At the transition-state theory on optB88-vdW//r2SCAN+rVV10 level, HfCl4 adsorbed on a full inhibitor layer of aniline (bound by aniline → C6H6N* + H*; 1.7 per nm²), less one molecule per cell, on clean, unfunctionalized surface of amorphous HfO2 (1.19 nm² cell, gas at 10 Pa) (remark: not checked against measurements; one patch of a glass that a learned potential made; the reference layer relaxed to a lower form; with estimated vibrations) shows a log10 of the equilibrium fractional coverage of the molecular (non-dissociated) precursor state at 250 °C, ignoring its reactions of 0.0.